Calculated properties

wurtzite Si0.5Ge0.5, uniaxially strained by +1.2% along [11-20]
functional: Tersoff (force field)
volume: 21.4 Å³/atom